First-principles data

Ti3Zn2N (titanium zinc nitride) in P4132, element: N, hole: whole | r2SCAN, with a whole hole | cross-section σ at the first nitrogen K-edge NEXAFS peak with a full 1s hole 1.963 Mb